DFT results

Calculations on Pd_5/β-Si3N4(10-10), NH2 density 4.5 nm⁻², NH density 4.5 nm⁻² (lowest-energy geometry found, no chemical reaction with the support) with r2SCAN+rVV10 (remark: this method missed its lab check; may include a change of the surface itself) yield a −E_form per atom of the adsorbed cluster, relative to isolated adatoms (positive = stable) of 0.92 eV and an energy to remove one atom from the cluster as an isolated adatom of 1.35 eV.
With r2SCAN+rVV10, we obtain for Pd_2 on TiN(111):O, with O in all sites of the next N layer (lowest-energy geometry found, no chemical reaction with the support) (remark: this method missed its lab check; an idealized termination) a −E_form per atom of the adsorbed cluster, relative to isolated adatoms (positive = stable) of 0.14 eV, an energy to remove one atom from the cluster as an isolated adatom of 0.27 eV and a per-atom atomisation energy of the adsorbed cluster into gas-phase atoms, leaving the clean slab of 1.96 eV.
With r2SCAN+rVV10, we obtain for Ir_5/α-Al2O3(0001) (fluorinated surface, 15.3 bridging F nm⁻²) (lowest-energy geometry found, no chemical reaction with the support) (remark: this method missed its lab check) a −E_form per atom of the adsorbed cluster, relative to isolated adatoms (positive = stable) of 3.50 eV, an energy to remove one atom from the cluster as an isolated adatom of 4.47 eV, an E_form per atom (vs. bulk metal) of 3.82 eV, a per-atom atomisation energy of the adsorbed cluster into gas-phase atoms, leaving the clean slab of 3.76 eV and an E_frag (3 + 2 atoms, fragments adsorbed) of 5.50 eV.
Calculations on the Ag_6 cluster on W(110) with a 1/2 ML (2×1) O overlayer in threefold hollows (lowest-energy geometry found, no chemical reaction with the support) with r2SCAN+rVV10 (remark: this method missed its lab check; a larger cell may hold a lower, longer shape; the flat form isn't level) yield a −E_form per atom of the adsorbed cluster, relative to isolated adatoms (positive = stable) of 0.04 eV, an energy to remove one atom from the cluster as an isolated adatom of 0.23 eV, an E_form per atom (vs. bulk metal) of 0.62 eV, a per-atom atomisation energy of the adsorbed cluster into gas-phase atoms, leaving the clean slab of 2.55 eV, an E_frag (4 + 2 atoms, fragments adsorbed) of -0.07 eV and an E_frag (3 + 3 atoms, fragments adsorbed) of -0.75 eV.
Calculations on the Sn_6 cluster on Mo(110) with a 1/2 ML (2×1) O overlayer in threefold hollows (lowest-energy geometry found, no chemical reaction with the support) with RPBE (remark: the same calculation in r2SCAN+rVV10 missed its lab check; a larger cell may hold a lower, longer shape; rests on an intact structure that is metastable against reacting with the surface) yield a −E_form per atom of the adsorbed cluster, relative to isolated adatoms (positive = stable) of -0.09 eV, an energy to remove one atom from the cluster as an isolated adatom of -0.10 eV, a per-atom atomisation energy of the adsorbed cluster into gas-phase atoms, leaving the clean slab of 2.72 eV, an E_frag (4 + 2 atoms, fragments adsorbed) of 0.06 eV and an E_frag (3 + 3 atoms, fragments adsorbed) of -0.22 eV.
Calculations on a 6-atom Zn cluster on a free monolayer of MoS2, with one top S in 16 missing (lowest form found, unreacted with the surface) with PBEsol (remark: the same calculation in r2SCAN+rVV10 missed its lab check; each separated part has a vacancy of its own; a larger cell may hold a lower, longer shape) yield a −E_form per atom of the adsorbed cluster, relative to isolated adatoms (positive = stable) of -0.06 eV, an energy to remove one atom from the cluster as an isolated adatom of -0.03 eV, an E_frag (4 + 2 atoms, fragments adsorbed) of 0.15 eV and an E_frag (3 + 3 atoms, fragments adsorbed) of 0.00 eV.
Calculations on a 5-atom iron nucleus on the clean GaN(10-10) surface (lowest-energy geometry found, no chemical reaction with the support) with r2SCAN+rVV10 (remark: this method missed its lab check; the intact adatom is only metastable) yield a −E_form per atom of the adsorbed cluster, relative to isolated adatoms (positive = stable) of 0.71 eV.
With PBEsol, we obtain for a cluster of 3 Ru atoms on a 4H-SiC(0001) surface whose top-layer Si atoms are each terminated by a single H (lowest-energy isomer located, incl. any surface reaction) (remark: the same calculation in r2SCAN+rVV10 missed its lab check; it reacts with the surface, and a lower structure may well be missing) a −E_form per atom of the adsorbed cluster, relative to isolated adatoms (positive = stable) of 0.47 eV.
Calculations on a 2-atom cobalt nucleus on the clean RuO2(110) surface (lowest-energy geometry found, no chemical reaction with the support) with r2SCAN+rVV10 (remark: this method missed its lab check; rests on an intact structure that is metastable against reacting with the surface; the slab's magnetism may be an artefact) yield a −E_form per atom of the adsorbed cluster, relative to isolated adatoms (positive = stable) of 0.06 eV and an energy to remove one atom from the cluster as an isolated adatom of 0.12 eV.
With RPBE, we obtain for Pd_5 cluster on the clean distorted cubic TaN(100) surface (lowest-energy geometry found, no chemical reaction with the support) (remark: the same calculation in r2SCAN+rVV10 missed its lab check; rests on an intact structure that is metastable against reacting with the surface; a soft, vacancy-free slab, unlike the real crystal) a −E_form per atom of the adsorbed cluster, relative to isolated adatoms (positive = stable) of 0.50 eV, an energy to remove one atom from the cluster as an isolated adatom of 1.27 eV, a per-atom atomisation energy of the adsorbed cluster into gas-phase atoms, leaving the clean slab of 2.90 eV and an E_frag (3 + 2 atoms, fragments adsorbed) of 1.41 eV.
With PBEsol, we obtain for a supported Mn_4 cluster on 1L HfS2 (1T polytype) (lowest-energy geometry found, no chemical reaction with the support) (remark: the same calculation in r2SCAN+rVV10 missed its lab check; its magnetic state differs between methods) a −E_form per atom of the adsorbed cluster, relative to isolated adatoms (positive = stable) of -0.41 eV, an energy to remove one atom from the cluster as an isolated adatom of -0.85 eV, a per-atom atomisation energy of the adsorbed cluster into gas-phase atoms, leaving the clean slab of 2.99 eV and an E_frag (2 + 2 atoms, fragments adsorbed) of -0.22 eV.
Calculations on Fe_2 on H-terminated Si(100)-(2×1), one H per dimer atom (lowest-energy isomer located, incl. any surface reaction) with PBEsol (remark: the same calculation in r2SCAN+rVV10 missed its lab check; an atom lies within the surface; the lowest form lies wholly beneath the top layer; it reacts with the surface, and a lower structure may well be missing) yield a −E_form per atom of the adsorbed cluster, relative to isolated adatoms (positive = stable) of 0.10 eV, an E_form per atom (vs. bulk metal) of 1.23 eV and a per-atom atomisation energy of the adsorbed cluster into gas-phase atoms, leaving the clean slab of 4.43 eV.
Calculations on Zn4/Rh(111) (lowest-energy geometry found, no chemical reaction with the support) with r2SCAN+rVV10 (remark: this method missed its lab check; a larger cell may hold a lower, longer shape; the slab's magnetism may be an artefact) yield a −E_form per atom of the adsorbed cluster, relative to isolated adatoms (positive = stable) of 0.12 eV, an energy to remove one atom from the cluster as an isolated adatom of 0.15 eV, an E_form per atom (vs. bulk metal) of -0.54 eV, a per-atom atomisation energy of the adsorbed cluster into gas-phase atoms, leaving the clean slab of 2.22 eV and an E_frag (2 + 2 atoms, fragments adsorbed) of 0.30 eV.
With r2SCAN+rVV10, we obtain for a 4-atom manganese nucleus on the clean GaAs(110) surface (lowest-energy geometry found, no chemical reaction with the support) (remark: this method missed its lab check; may include a change of the surface itself; an atom lies within the surface; rests on an intact structure that is metastable against reacting with the surface; its magnetic state differs between methods) a −E_form per atom of the adsorbed cluster, relative to isolated adatoms (positive = stable) of 0.20 eV, a per-atom atomisation energy of the adsorbed cluster into gas-phase atoms, leaving the clean slab of 2.53 eV and an E_frag (2 + 2 atoms, fragments adsorbed) of 0.43 eV.
Calculations on a supported Au_5 cluster on a single layer of MoTe2 (lowest-energy geometry found, no chemical reaction with the support) with rev-vdW-DF2 (remark: the same calculation in r2SCAN+rVV10 missed its lab check; the program warned about an electronic state; the flat form isn't level) yield a −E_form per atom of the adsorbed cluster, relative to isolated adatoms (positive = stable) of 0.93 eV, an energy to remove one atom from the cluster as an isolated adatom of 0.98 eV, an E_form per atom (vs. bulk metal) of 1.17 eV, a per-atom atomisation energy of the adsorbed cluster into gas-phase atoms, leaving the clean slab of 2.20 eV and an E_frag (3 + 2 atoms, fragments adsorbed) of 1.25 eV.
With r2SCAN+rVV10, we obtain for a supported Ag_3 cluster on a single layer of MoSe2 (lowest-energy geometry found, no chemical reaction with the support) (remark: this method missed its lab check; the program warned about an electronic state) a −E_form per atom of the adsorbed cluster, relative to isolated adatoms (positive = stable) of 0.71 eV, an energy to remove one atom from the cluster as an isolated adatom of 1.08 eV, an E_form per atom (vs. bulk metal) of 1.62 eV and a per-atom atomisation energy of the adsorbed cluster into gas-phase atoms, leaving the clean slab of 1.55 eV.